First-principles data

Within r²SCAN, Bi12GeO20 [I23] (at 300 K) is found to have a 50% quantile of the κL-weighted phonon frequency distribution for a 100 nm grain size of 30 cm-1 and a 90% quantile of the κL-weighted phonon frequency distribution for a 100 nm grain size of 249 cm-1.